Computed values

Task: estimate the r2SCAN+U result for CuMnVO$_4$ (space group No. 2).
Answer: calculated band gap 1.62 eV

Q: What does DFT-HSE06 give for BaSr$_2$ONF (space group No. 62)?
A: The calculated band gap is 2.57 eV.